- TiC (Fm-3m), Au dissolved, rich conditions defined by equilibrium with the elemental solids or by vacancy formation energies falling to zero, other intermetallic or compound phases disregarded: r²SCAN (remark: this method missed its lab check) equilibrium activation energy of diffusion by C vacancies, from its most stable site (Ti-rich) 3.09 eV, equilibrium activation energy of diffusion by C vacancies, from its most stable site (C-rich) 3.88 eV
- ZrC (Fm-3m), dissolved Ru, rich limits set by the pure elements or spontaneous vacancies, ignoring other compounds: optB86b-vdW on r2SCAN geometries (remark: the same calculation in r2SCAN missed its lab check) equilibrium activation energy of diffusion by C vacancies, from its most stable site (Zr-rich) 3.45 eV, equilibrium activation energy of diffusion by C vacancies, from its most stable site (C-rich) 7.01 eV
- TaC (Fm-3m), dissolved Zn, rich limits set by the pure elements or spontaneous vacancies, ignoring other compounds: RPBE on r2SCAN geometries (remark: the same calculation in r2SCAN missed its lab check) equilibrium activation energy of diffusion by C vacancies, from its most stable site (Ta-rich) 4.03 eV, equilibrium activation energy of diffusion by C vacancies, from its most stable site (C-rich) 5.28 eV